r²SCAN+rVV10 predicts that the reaction C8H11O3Si* + H2O → C8H12O3Si + OH* at a full inhibitor layer of trimethoxy(phenyl)silane (bound by SiPh(OMe)3 + H* → SiC8H11O2* + CH4O; 2.5 per nm²) on amorphous HfO2 with 6.7 OH per nm² (1.19 nm² cell) (remark: one patch of a glass that a learned potential made) has a length of the new O-Hf bond in the product of 2.04 Å.